Calculated properties

With GGA-PBE, we obtain for CHfN₄Zr₄ [R3m] (biaxially strained by -3% in the (0001) plane) a volume of 11.8 Å³ per atom.

With GGA-PBEsol, we obtain for Bi₂FeNiO₆ [R3] a formation energy of -1.18 eV per atom.

With GGA-PBEsol, we obtain for Hf₂N₄NbTi [Pmmm] a computed band gap of 0.00 eV.

With r²SCAN, we obtain for PtSi₄Zr₃ [Pm] (remark: doubtful: it includes the strain energy of another functional's geometry) a formation energy of -0.72 eV per atom.